First-principles data

| Formula | Case | Functional | Remark | Magnetic moment within the AlF's atomic spheres (at 154.67 fs) [μB] |
|---|---|---|---|---|
| fluorinated α-Al2O3(0001), with 15.3 bridging F per nm² | recoil ejection of AlF from the surface, kick along the outward normal to the group AlF as a whole with ligands that it shared with its neighbours, which has 3 Al-O, 2 Al-F and 1 F-Al bonds to the surface and whose Al lies 0.84 Å below the highest atom, 1.37 nm² cell at 0 K, one trajectory after a recoil of 7.416 eV | r2SCAN molecular dynamics | may be off, as the trajectory didn't conserve energy well | 0.00 |